First-principles data

r2SCAN with semicore states predicts that an O atom (bonded to 2 In and 1 Ga at 1.85 to 2.10 Å) in amorphous In-Ga-Zn oxide (In:Ga:Zn = 3:1:1) (defect-free, quenched sample 1) (remark: such values missed their lab check; a learned potential made the glass) has an electric quadrupole coupling constant C_Q of the O-17 nucleus of 4.52 MHz.
r2SCAN on r2SCAN+rVV10 geometries predicts that a surface O atom (bonded to Mo of the adsorbate; accepting an H bond from O; 0.7 Å above the adsorbate-free surface's top heavy atom) beside the adsorbed product of the step O-H* + MoOCl4 → O-MoOCl3* + HCl on hydroxylated (-111) surface of monoclinic HfO2 with 2.3 terminal and 2.3 bridging OH groups per nm² (coverage 0.76 per nm²) (remark: the product may have lower forms) has an O Bader charge (ground state) of -0.85 e and a Bader charge on O in the core-hole state, including the charge of the hole of -0.59 e.
r2SCAN with semicore states gives an O atom (bonded to 3 In and 1 Ga at 1.88 to 2.65 Å) in amorphous In-Ga-Zn oxide (In:Ga:Zn = 2:1:1) (defect-free, quenched sample 6) (remark: such values missed their lab check; a learned potential made the glass) an electric quadrupole coupling constant C_Q of the O-17 nucleus of 2.83 MHz.
r2SCAN + Boltzmann transport with a constant relaxation time predicts that LuNi4Sn (F-43m) (r2SCAN structure) (remark: this method missed its lab check on Hall coefficients for a constant mean free path) has a low-field Hall coefficient R_0 at T = 295 K of 1.57 ×10⁻¹⁰ m³/C.